crystal, case, theory, remark, result
BaTiO3-based perovskite alloy with 1 Al on the Ti sublattice and 1 F on the O sublattice per 8 formula units, "lowest in energy of the arrangements tried, relaxed to σ_ij = 0, Cm space group", r2SCAN+rVV10, not checked against measurements, max. O displacement from ideal site 0.06 Å; max. F displacement from ideal site 0.11 Å
perovskite BaTiO3 with 2 Nb for Ti and 1 Ba vacancy in 8 formula units, "lowest arrangement found, stress-free, space group Cm", r2SCAN+rVV10, not checked against measurements, max. O displacement from ideal site 0.08 Å